1. trigonal CuLuSe₂ (space group P3m1): OFR2 atomic volume 25 Å3/atom
2. orthorhombic V₂TaSn (space group Cmcm), -1.5% biaxial strain in the (001) plane: HSE06 D(E) averaged from about 0.2 eV below to about 0.2 eV above EF 0.548 states/eV per atom, E_strained − E_unstrained 7.325 meV per atom, avg. in-plane stress (+ = tension) -3.950 GPa
3. rhombohedral ZnGeN₂ (space group R3̄m), on the lattice of ZnSiN2: LDA calculated Eg 1.2 eV; vs observed: unstrained ZnGeN2 (Pna21): band gap = 3.4 eV (photoluminescence)
4. Na3As-type Li₃P: RS-DDH calculated Eg 1.4 eV
5. cubic NaLaAuSb (space group F4̄3m): WC directionally averaged hole effective mass (harmonic mean) 0.466 m₀
6. cubic TiOs₂Sn (space group Fm3̄m), on the lattice of TiOs2Ge: HSE06 (remark: doubtful) calculated Eg 0.5 eV
7. tetragonal HfSiSe₄ (space group I4₁/amd): HSE06 calculated direct band gap 1.845 eV
8. MoIr2Al (space group P4/mmm): AM05 (remark: without LO-TO splitting) highest phonon wavenumber at q = 0 (without LO–TO splitting) 377 cm⁻¹
9. monoclinic Li₂YSbSe₄ (space group P2/m): LDA directionally averaged hole effective mass (harmonic mean) 0.246 m₀
10. tetragonal SrMg₂Bi₂ (space group I4/mmm), +1% biaxial strain in the (001) plane: GW (G₀W₀@r²SCAN) calculated direct band gap 0.632 eV
11. monoclinic BaSrZnB₂O₆ (space group Cm): HISS calculated direct band gap 6.667 eV
12. LiYS2 (space group I-42d): PBEsol lowest optical phonon frequency at Γ (imaginary shown as negative) 76.77 cm⁻¹, one-third of the trace of the high-frequency dielectric tensor 4.460, static refractive index n(0) averaged over directions 2.112, optical birefringence (extraordinary minus ordinary) 0.051
13. tetragonal Nb₄MoAl (space group P4/mmm): PBEsol room-temperature resistivity 20 μΩ cm
14. rhombohedral Sr₂MgN₆C₆O₆ (space group R3̄): RS-DDH calculated direct band gap 7.038 eV
15. trigonal Zr₃W₂AlC₂ (space group P3m1): PBEsol (remark: without LO-TO splitting) highest phonon wavenumber at q = 0 (without LO–TO splitting) 618 cm⁻¹
16. monoclinic ordered CsNa₁.₅Li₀.₅As₀.₅P₀.₅ (space group Pm): WC E_f -0.4 eV/atom
17. NbW3CN3 (space group Pmm2): PET-OMat-S (machine-learned potential) lowest optical phonon frequency at Γ (imaginary shown as negative) 100.0 cm⁻¹
18. trigonal TaTi₃C₂ (space group P3̄m1): MACE-MPA-0 (machine-learned potential) C44 27.66 GPa, largest normal-mode wavenumber at the simulation cell's Brillouin-zone center 620.1 cm⁻¹, mixing energy relative to Ti₂C and Ta₂C in the P3̄m1 structure -9.448 meV per atom, Voigt-Reuss-Hill Poisson ratio ν_VRH 0.336, isotropic aggregate VP 5.841 km/s, transverse acoustic velocity vT in polycrystalline form 2.906 km/s
19. monoclinic ordered CaI₁.₂₅Cl₀.₇₅ (space group Cm): HSE06+D3(BJ) directionally averaged hole effective mass (harmonic mean) 0.874 m₀, arithmetic mean of the Voigt and Reuss shear moduli 7.80 GPa, Hill Young's modulus EH 20.24 GPa, largest normal-mode wavenumber at the simulation cell's Brillouin-zone center 258.8 cm⁻¹, mixing energy relative to CaI₂ and CaCl₂ in the R3̄m structure 18.16 meV per atom, Voigt-Reuss-Hill Poisson ratio ν_VRH 0.297
20. trigonal LaSnSbS₆ (space group P312): MACE-MPA-0 (machine-learned potential) lowest optical phonon frequency at Γ (imaginary shown as negative) 37.14 cm⁻¹
21. orthorhombic TiTa₂Ge₂Si₄ (space group C222): r²SCAN+SOC atomic volume 15 Å3/atom
22. trigonal ordered In₀.₅Al₀.₅N (space group P3m1), +1.5% uniaxial strain along [0001], other dimensions held: vdW-DF-cx directionally averaged hole effective mass (harmonic mean) 0.384 m₀
23. rhombohedral Au₄CaSb₂ (space group R3̄m): MS-PBEl D(E) averaged from about 0.2 eV below to about 0.2 eV above EF 0.284 states/eV per atom
24. AlTe (space group R3m): r²SCAN+D3(BJ) E_f -0.4 eV/atom